DFT results

Crystal & Symmetry & Method & Electron work function [eV] \\
\hline
thorium monosilicide(001) & Cmcm & PBE & 2.9 \\
Pb2 Rh1(101) & I4/mcm & PBE & 4.0 \\